## SnGeSc2Te5 (#8)
PW91 results
remark: doubtful: it includes the strain energy of another functional's geometry
Ge2Sc2Te5–Sn2Sc2Te5 mixing energy (Cm endmembers as reference): 3.359 meV atom⁻¹